At the PBE+D3(BJ) level, WMo3S8 (space group P-6m2) (-0.5% biaxial strain in the (0001) plane) shows a mean electron effective mass of 0.56 m_e.
At the DFT (LDA) level, Sn3Si5 (space group C2/c) (-1.2% uniaxial strain along [100]) (remark: doubtful) shows a mean electron effective mass of 0.24 m_e.
According to PBE+D3(BJ), Sn3TiS4Se4 (space group P3m1) (remark: doubtful: the gap is so narrow that the bands may be inverted) has a mean electron effective mass of 0.77 m_e.
At the r2SCAN+rVV10+SOC level, KYF2I2 (space group R3m) (remark: doubtful: the gap is so narrow that the bands may be inverted) shows a mean electron effective mass of 3.41 m_e.
According to DFT-PBE, Mg5Cd2O7 (space group I4/mmm) (-1.5% biaxial strain in the (001) plane) has a mean electron effective mass of 0.27 m_e.
According to DFT-PBEsol, natroxalate (NaCO2) has a mean electron effective mass of 3.02 m_e.
According to DFT-r2SCAN, CdZnIn4O8 (space group F-43m) has a mean electron effective mass of 0.20 m_e.
According to DFT (LDA), AlGaN2 (space group P3m1) has a mean electron effective mass of 0.25 m_e.